First-principles data

When Li4PbSnS4 (P3m1, #156) is calculated with DD-r2SCANH with spin-orbit coupling, the DD-r2SCANH minimum direct gap minus fundamental gap is 0.00 eV. When an AuCu3-type YPd3(110) slab is calculated with r²SCAN, the specific surface energy is 1.63 J/m2. We ran GGA-PBE on IrPTe (P213) and found that its theoretical density is 10.31 g cm⁻³, its ΔE vs. competing phases is 13 meV/atom and its E_coh is 4.91 eV/atom. When Li3SbS4 (lithium thioantimonate) (Pmn21, #31) is calculated with r²SCAN, the theoretical density is 2.56 g cm⁻³, the ΔE vs. competing phases is -30 meV/atom and the E_coh is 3.38 eV/atom. When Cu2ZnPdO4 (C2/c, #15) is calculated with r²SCAN, the ΔH_f is -0.89 eV/atom. When KIrS2 (R-3m) is calculated with GGA-PBE, the ΔH_f is -0.71 eV/atom. We ran r²SCAN on Li3P7 (trilithium heptaphosphide) (R3c, #161) and found that its V/N is 22.2 Å³ per atom. When RbFe(CN)3 (R3m) is calculated with r²SCAN, the V/N is 15.4 Å³ per atom. We ran GGA-PBE on geversite (platinum diantimonide) and found that its net magnetization is 0.00 μ_B/atom. We ran r2SCAN+U on AgMnF6 (P2/c, #13) and found that its ΔH_f is -2.04 eV/atom. When Ba3Er4O9 (R32, #155) is calculated with PET-OMat corrected by r2SCAN, by heating in classical dynamics, the onset temperature of the first change in average crystal symmetry in MD heating runs using a DFT-corrected machine-learning potential is 112 K. When Rb2CuTaS4 (Fddd, #70) is calculated with r2SCAN+rVV10, the calculated E_g is 2.18 eV. We ran r²SCAN on LuCrB4 (Pbam, #55) and found that its ΔH_f is -0.73 eV/atom. When WC-type ruthenium monoboride is calculated with GGA-PBE, the theoretical density is 9.13 g cm⁻³, the ΔE vs. competing phases is -49 meV/atom, the E_coh is 6.83 eV/atom and the DOS at the Fermi level is 0.27 per eV per atom. We ran r²SCAN on Ni2AlO4 (Fd-3m, #227) and found that its theoretical density is 5.23 g cm⁻³, its ΔE vs. competing phases is 57 meV/atom, its E_coh is 5.33 eV/atom and its DOS at the Fermi level is 0.52 per eV per atom. When silver subfluoride (Ag2F) (P-3m1, #164) is calculated with HSE, the ΔH_f is -0.74 eV/atom. In the lab, it shows a formation enthalpy of -211 kJ/mol (298.15 K).